Zr2CoPd3Ge3 (Amm2, #38) by PBEsol -> volume per atom 15.7 Å3/atom
chalcopyrite magnesium germanium diphosphide, at 4.5 gigapascals by HSE06 -> theoretical band gap 1.94 eV [measured: MgGeP2 (sphalerite, F-43m) at ambient pressure: band gap = 2.0 eV]
W2CrTe4Se2 (P3m1, #156), NM calculation by vdW-DF-cx -> average DOS within approximately ±0.4 eV of the Fermi level 0.292 states/eV per atom
C6H4BBrO2 (C2/c, #15), biaxially strained by -0.75% in the (001) plane by HSE06+D3 -> maximum distance from H to its first-shell neighbors 1.082 Å
TiWS2Se2 (P-3m1) by LDA -> average DOS within approximately ±0.2 eV of the Fermi level 0.334 states/eV per atom
Ba2CuCd4Al3 (P-4m2, #115) by LAK -> average DOS within approximately ±0.2 eV of the Fermi level 0.409 states/eV per atom
Hf2ZrVMn2Si4 (Cm, #8), +1.6% [010] uniaxial strain by HSE06 -> theoretical band gap 0.00 eV
ZnSiSb2 (Pna21, #33) by HSE06 -> theoretical band gap 0.99 eV